We ran r2SCAN on FeTi3 [#71] and found that its computed Eg is 0.00 eV.